{"formula": "silicon (Si)", "case": "Au substitutional paired with a C substitutional (AuSi–CSi), charge -1, spin 1, about C3v symmetry, nucleus: Si with 4 Si at 2.35 to 2.37 Å, 3.82 Å from the atom with the most spin, mean of 6 alike", "xc": "HSE06", "remark": "the isotropic part lacks core polarization", "isotropic hyperfine constant a(²⁹Si) [MHz]": -11.3, "A_dip(²⁹Si) (A∥ = A_iso + 2A_dip) [MHz]": -1.93}